Ni-site Ir in amorphous Ni60Nb40, mean over sites by DFT-r2SCAN (remark: this method missed its lab check; a learned potential made the glass; only 2 sites gave a value; sites were chosen for an easy hop of the host's atom) => activation energy of the vacancy hop relative to Ni's own (barrier difference less binding) -0.02 eV
Ni-site Mo in amorphous Ni50Zr50, mean over sites by RPBE on r2SCAN geometries (remark: the same calculation in r2SCAN missed its lab check; a learned potential made the glass; only 1 site gave a value; sites were chosen for an easy hop of the host's atom) => activation energy of the vacancy hop relative to Ni's own (barrier difference less binding) 0.17 eV